Simulation summary

| Compound | Space group | System | Theory | Surface selenium vacancy formation energy [eV] |
|---|---|---|---|---|
| γ-gallium(II) selenide | R3m | element: Se | r2SCAN+rVV10 | 3.30 |
| beta-tin(II) selenide | Cmcm | - | r2SCAN+rVV10 | 1.88 |
| AlCd₂AgSe₄ | I4̄2m | - | r2SCAN+rVV10 | 1.63 |
| CaTl₂Se₂ | R3̄m | element: Se | r2SCAN+rVV10 | 3.58 |
| silicon monoselenide | Cmc2₁ | - | r2SCAN+rVV10 | 2.32 |
| AlSiSe | R-3m | - | r2SCAN+rVV10 | 4.06 |
| AlGeSe₃ | P3̄1m | - | r2SCAN+D4 | 1.16 |
| Ge₂Sb₂Se₅ | P3̄m1 | - | r2SCAN+rVV10 | 1.60 |